{"compound": "ZrTaNb2N4", "space_group": "P4/mmm", "system": "with the lattice vectors of TiTaNb2N4", "method": "DFT (PBEsol)", "average distance from each atom to its closest neighbor [angstrom]": 2.151, "average distance from the Zr site to its 6 nearest neighbors [angstrom]": 2.182}